DFT results

At the DFT (r2SCAN) level, the tetragonal intermetallic RuZn3(114) surface (I4/mmm) (top layer RuZn3, then RuZn3) shows a WF of 4.70 eV.

At the DFT (r2SCAN) level, a (112) slab of orthorhombic Sr2ZnF6 (strontium zinc fluoride) (Cmce) (top layer SrF (out of SrF2), then F, ZnF2, F, SrF2 and F, from the bulk band edges) shows an E_vac − E_CBM of 1.64 eV.

According to r2SCAN+rVV10, the (10-10) surface of TbAl3Cl12 (P3112) (ending in 2 Cl over 2 Cl (out of TbCl2), 2 Al, 2 Cl, 2 Cl, 2 Cl and Tb2Cl6, from the bulk band edges) (remark: 4f levels left out) has an E_vac − E_CBM of 4.03 eV.

At the r2SCAN with HSE06 band edges level, a P antisite on the S site in rhombohedral CdGa4P4S (R3m) shows an acceptor level (0/−1) above Ev of 0.06 eV and an acceptor level (0/−1) below Ec of 2.30 eV.

At the r2SCAN+U level, the (0001) surface of BaCe(CO3)2F (R-3m) (ending in half a plane of Ba over F) shows an isotropic part of the surface stress tensor (positive for tension) of -0.4 N/m.

At the DFT (r2SCAN) level, Hf2Zr2C3 (C2/m) shows a DOS at EF with SOC of 0.32 per eV per atom and an E_coh with spin-orbit coupling of 7.53 eV per atom.

At the DFT (r2SCAN) level, a (11-21) slab of hexagonal LaIr3Ge2 (lanthanum iridium germanide) (P6/mmm) (top layer half a plane of Ir, then LaIr2Ge2) shows an outward relaxation of surface Ir atoms relative to the slab center of -0.55 Å.

According to r2SCAN with HSE06 band edges, a vacancy on the O sublattice in tetragonal La2Ti2O5S2 (I4/mmm) (8g (0, 0.5, 0.09), in the defect's most favourable growth limit) (remark: further charges may be stable; By its imaginary polar vibration the perfect crystal would distort at 0 K, and these numbers are for the undistorted form) has a formation energy with the Fermi level at midgap of 0.09 eV.

At the DFT (r2SCAN) level, S at a substitutional site neighboring B at a substitutional site in germanium shows a donor level (+1/0) above Ev of 0.24 eV.

At the r2SCAN+U on a learned potential's paths level, V_Ba migration in tetragonal Ba2CoGe2O7 (P-42_1m) (ion charge: 2, path: the easiest) shows an E_mig of 0.95 eV.

According to r2SCAN with HSE06 band edges, a vacancy on the Au sublattice in monoclinic AuInS (gold indium sulfide) (P2_1/c) has a transition level (+1/−1) above Ev of 0.57 eV and a transition level (+1/−1) below Ec of 0.81 eV.

At the r2SCAN+rVV10 level, the trigonal HgGeTe(10-10) surface (P3m1) (top layer half a plane of Ge, then Te and, on the other side, top layer half a plane of Ge, then Hg) shows a mean surface energy γ of 0.44 J m-2 and a half the trace of the mean surface stress tensor (tensile positive) of 0.1 N/m.

According to r2SCAN+rVV10 with HSE06 band edges, Te substituting for I in tetragonal Rb2K2OI2 (I4/mmm) (Δμ at the growth limit of lowest defect ΔHf) (remark: further charges may be stable) has a formation energy with the Fermi level at midgap of 0.39 eV.

According to r2SCAN+U, the rhombohedral SrMn(CO3)2(10-14) surface (R-3) (top layer O, then O and SrMnC2O2, from the bulk band edges) has an ionization potential of 5.51 eV.

According to r2SCAN+rVV10 with HSE06 band edges, N substituting for S in monoclinic Tl4SiS4 (Cc) (Wyckoff 4a (0.47, 0.06, 0.62), at the chemical potential limit that most favors the defect) (remark: further charges may be stable) has a formation energy with the Fermi level at midgap of 2.40 eV.

At the r2SCAN+rVV10 level, a (011) slab of orthorhombic CsDyZnSe3 (cesium dysprosium zinc selenide) (Cmcm) (top layer Zn, then Se, Se, Se and Cs, from the bulk band edges) (remark: 4f levels left out) shows an ionization potential of 5.37 eV.